crystal	space group	case	theory	remark	result
non-crystalline InGaZnO₄	-	O atom (neighbours Ga at 1.79 Å (which has 4 O), In at 2.02 Å (5 O)), defect-free, quenched sample 8, 1 eV broadening, energy scale calibrated to ZnO's measured peak	r²SCAN with half a core hole	such values missed their lab check; a learned potential made the glass	O K-edge onset energy (σ = 0.25 Mb) 531.12 eV; center of gravity of the O K-edge absorption from 528 to 548 eV 538.40 eV; O K-edge XAS peak position (1st of 2 peaks) 536.0 eV; O K-edge XAS peak position (peak 2 of 2) 545.4 eV
dissociative (e,2e) reaction of gas-phase SnH₂F leading to neutral SnH₂ and the F⁺ ion	-	-	CCSD(T)//ωB97X-D3(BJ)	not checked against measurements	0 K thermochemical limit for the reaction 21.18 eV
pseudomorphic Fe overlayer on Ag(110)	-	1 monolayer	r²SCAN+rVV10	-	electron work function 3.97 eV; minimum interatomic distance between the first monolayer and substrate Ag 2.63 Å; Bader partial charge per atom in the first layer 0.38 e; abs(ms) per atom in the topmost layer, Hirshfeld partitioning 3.36 μ_B; first moment of the top layer's d-projected DOS relative to EF -1.43 eV
Cu_3/(2×1)-O/Mo(110) (θ_O = 0.5 ML, O at 3-fold hollow sites)	-	lowest heaped or upright form	r²SCAN+rVV10	-	shortest Cu-Cu internuclear distance in the cluster 2.29 Å; d_min to surface O 1.93 Å; net Bader charge of the cluster 0.51 e; ms of the cluster (Hirshfeld, net) 0.0 μ_B; E_adh, frozen free-cluster reference (positive = bound) 4.70 eV
reaction TiCl4* + Si* → TiCl3* + SiCl* on Si-terminated TiSi(210) (axes b < c < a)	-	-	r²SCAN+rVV10//rev-vdW-DF2	the same calculation in rev-vdW-DF2 missed its lab check; a lower minimum lies just before the saddle	barrier height from the separately adsorbed reactants 0.91 eV
Ge₄Ir	No. 152	r2SCAN structure	LAK + Boltzmann transport with a constant mean free path	the same calculation in r2SCAN missed its lab check; so anisotropic that a polycrystal's value can lie far from the mean	initial slope dρ_H/dB of the ordinary Hall resistivity for B ∥ a at 295 K (negative if electron-like) 8.47 ×10⁻¹⁰ m³/C; weak-field ordinary Hall constant at 295 K for a c-axis field (positive if hole-like) 42.3 ×10⁻¹⁰ m³/C; directional mean of the ordinary Hall coefficient for ωcτ ≪ 1 at 295 K (RH < 0 for electrons) 19.7 ×10⁻¹⁰ m³/C
(100)-oriented Si slab with a 2×1 reconstruction and every dimer atom singly terminated by Cl	-	one impact of a neutral 25 eV Ar atom, incident along the normal, aimed at a point 0.1 Å from the highest Si atom, on a line that passes 0.75 Å from Cl 1.9 Å above the top and 0.10 Å from Si at the top, slab at 0 K	r²SCAN molecular dynamics	one trajectory, not a mean	final Ek(remaining atoms) at t = 449 fs 6.64 eV; end-of-run PE gain (after 449 fs) 10.02 eV; energy dissipated by the damping representing the surrounding solid by the end of the 449 fs run 7.73 eV
gas-phase electron-impact dissociative ionization e + AsOCl → AsO⁺ + Cl + 2e	-	-	r²SCAN-D4//ωB97X-D3(BJ)	not checked against measurements	0 K thermochemical limit for the reaction 12.05 eV
AlIr	No. 221	(111) slab, outer planes as cut: Ir/Al/Ir/Al at depths of 0.0/0.9/1.7/2.6 Å	rev-vdW-DF2	not checked against measurements	specific surface energy (at mid-range chemical potentials) 2.97 J m-2; specific surface energy (Al-poor limit) 2.59 J m-2; specific surface energy (Al-rich limit) 3.35 J m-2
cubic AsGa	-	arsenic–gallium divacancy (VAs–VGa), charge +1, spin 1/2, about Cs symmetry, nucleus: Ga with 4 As at 2.44 to 2.48 Å, 2.45 Å from the atom with the most spin, mean of 2 alike	r²SCAN on HSE06 geometries	sensitive to the k-mesh	net spin within the atom's Voronoi cell 0.019 electrons
BH* → B* + H* on F-precovered Ir(211) (14.6 F/nm²)	-	1.09 nm² cell	harmonic transition-state theory on RPBE//rev-vdW-DF2	the layer rearranges into a higher form than its reference, and a lower one may exist; the layer has a lower arrangement that the search missed; the layer rearranges into a lower form than its reference	log10 of the forward rate constant in s⁻¹ at 200 °C 0.3; log10 of the forward rate constant in s⁻¹ at 300 °C 2.5; log10 of the forward rate constant in s⁻¹ at 400 °C 4.1
amorphous Ga-Zn oxide (Ga:Zn = 1:5)	-	Zn atom (neighbours O at 1.92, 1.98, 2.03 and 2.05 Å; nearest metal Zn at 2.85 Å; 4.3 Å from the defect) at an O vacancy (charge +1; the missing O was bonded to 2 Ga and 1 Zn; nearest metals Ga at 1.6 Å, Zn at 2.0 Å, Ga at 2.9 Å, Zn at 3.0 Å and Ga at 3.4 Å)	HSE06 on r²SCAN geometries	not checked against measurements; a learned potential made the glass; the isotropic part lacks core polarization; this form is never the stable one in HSE06	contact hyperfine coupling to the Zn-67 nucleus 9.4 MHz; principal ⁶⁷Zn hyperfine coupling constant of smallest magnitude 8.9 MHz; principal value of A(⁶⁷Zn) with the second-largest magnitude 9.0 MHz; principal value of A(⁶⁷Zn) with the largest magnitude 10.4 MHz
sapphire (Al₂O₃)	-	iron at the aluminum position (FeAl), charge +1, spin 1, about C1 symmetry, nucleus: O with 3 Al at 1.88 to 2.01 Å and 1 Fe at 1.92 Å, 1.92 Å from the atom with the most spin	PBEsol on HSE06 geometries	-	¹⁷O isotropic hyperfine coupling constant -0.82 MHz; axial component of the ¹⁷O hyperfine tensor, (A∥ − A_iso)/2 2.49 MHz; ¹⁷O quadrupole coupling constant -3.78 MHz; net spin within the atom's Voronoi cell -0.004 electrons
monoclinic HfO2	P21/c	interstitial H, charge 0, spin 1/2, about C1 symmetry, nucleus: O with 4 Hf at 2.14 to 2.26 Å, 2.47 Å from the atom with the most spin	DD-PBE0 on HSE06 geometries	this charge is never the stable one; the sign means little, as η is near 1	¹⁷O quadrupole coupling constant 0.67 MHz
reaction H2* → 2 H* on Ru(0001) precovered with 1.3 dmpd per nm²	-	1.59 nm² cell, dmpd: 2,4-dimethylpentadienyl	r²SCAN+rVV10//rev-vdW-DF2	the same calculation in rev-vdW-DF2 missed its lab check on clean surfaces' barriers; the clean surface's cell may differ in width	transition-state energy relative to that on the clean surface, both referenced to the gas phase 0.06 eV
aqueous cleavage of the Sn-O bond of Sn(OH)3-OGa(OH)2(H2O) (a cluster model of an oxide of In, Ga, Zn or Sn, such as IGZO or ITO) by F⁻	-	3 further explicit waters, etchant at 1 mol/L, a path on which the metal first binds the new group	B3LYP-D4/C-PCM	this method missed its lab check; the metal has fewer neighbors than in many solids, so may react far more easily than its film; the metal may hold too few waters; ωB97M-V's barriers on metals are below measured ones; forms with a further bridge, which can be much lower, were left out	Gibbs energy change at 25 °C on going from the structure at the foot of the ωB97M-V barrier to the one at its top 45.5 kJ/mol